First-principles data

1. terbium erbium germanide Tb₂Er₃Ge₄ (P2₁/c): DFT (r2SCAN) (remark: 4f moments left out) net magnetization 0.00 μ_B/atom
2. DyClF₂ (Cmcm): optB86b-vdW (remark: 4f moments left out) net magnetization 0.00 μ_B/atom